First-principles data

## AlAs2In5P4 (Cm, monoclinic)
PET-MAD-S 1.6 (machine-learned potential) results
remark: without LO-TO splitting
highest optical phonon frequency at Γ: 373 cm^-1